First-principles data

Hg4C4PN7 in P1 / DFT-HSE06 (remark: doubtful: it includes the strain energy of another functional's geometry) / alloy formation enthalpy from the P21/c parent compounds HgCN2 and HgCP2 -48.83 meV/atom